* Ba4MgIn in P4/mmm, neutral V(Ba) (4-fold site), 24-atom cell, from the pure elements: PET-OMAD-S (machine-learned potential) E_form 1.15 eV
* TaNbAl2F10 in C2/m: DFT (PBEsol) (remark: doubtful: it relaxed to a cell whose proportions differ from the given one's by over 8%) density of electronic states g(E) within roughly 0.4 eV on either side of the Fermi level 0.897 states/eV per atom, formation energy referenced to the Immm phases of NbAlF5 and TaAlF5 11.58 meV atom⁻¹
* Ba2S in P4/nmm, P substituting for S, 1 in 8: DFT (r2SCAN) lattice parameter along the a axis 4.576 Å, unit cell dimension c 12.86 Å, mean distance between the dopant and its 6 nearest neighbours 3.183 Å, change in cell volume per atom 1.361 %
* Y4InSe3 in I4/mmm: DFT (PBEsol) density of electronic states g(E) within roughly 0.2 eV on either side of the Fermi level 0.294 states/eV per atom, VRH shear modulus G 41.44 GPa, E_Hill 104.8 GPa, second-order elastic constant C11 183.6 GPa, second-order elastic constant C12 20.93 GPa, second-order elastic constant C13 18.27 GPa
* Sn2Ge2TeSe3 in Cm: DFT (r2SCAN) lattice parameter along the a axis 7.161 Å, length of lattice vector b 4.136 Å, unit cell dimension c 14.77 Å, crystallographic density Dx 5.748 g/cm^3, mean NN distance 2.786 Å, average distance from Te to its 6 nearest neighbors 3.118 Å
* VRu3 in P63/mmc, (10-10) surface, 14.0 Å film: hybrid DFT (HSE06) (remark: doubtful: it includes the strain energy of another functional's geometry) surface energy 2.51 J/m²
* LaZnSi in I41md, neutral H(i), 30-atom cell: BEEF-vdW density of electronic states g(E) within roughly 0.4 eV on either side of the Fermi level 0.561 states/eV per atom
* NaLi5O6 in R32: DFT (r2SCAN) formation enthalpy -1.45 eV per atom
* NbVMn2, (110)-oriented film, about 10 Å thick: BEEF-vdW work function 4.69 eV
* SnGeSeTe in Pm, 2D slab, 1 layer: r2SCAN+rVV10 (remark: doubtful) electron affinity χ 3.37 eV
* Mg5Bi in P-62m, (10-10) facet, 4.8 Å film: hybrid DFT (HSE06) work function 3.55 eV
* HgZn5SeTe5 in Cm, neutral Se(i), 36-atom cell: r2SCAN+D3(BJ) calculated largest energy gap near the Fermi level 1.372 eV, calculated occupied-unoccupied gap 1.372 eV
* Mg2ZrTiO6 in R3: PBEsol+DMFT largest persistent d-electron local moment in the paramagnet 0.010 Bohr magnetons, instantaneous d-shell moment (maximum over sites) 1.159 Bohr magnetons
* Hf3Fe2Cu in P4/mmm: DFT (r2SCAN) lattice parameter along the a axis 3.115 Å, unit cell dimension c 9.720 Å
* MoSeTe in Imm2, 2D slab, 1 layer: DFT (LDA) calculated band gap Eg 1.18 eV
* In7As2Sb5 in C2/m, Si(As), 1 in 6: DFT (PBEsol) (remark: doubtful: it relaxed to a cell whose proportions differ from the given one's by over 8%) energy of substitution 0.98 eV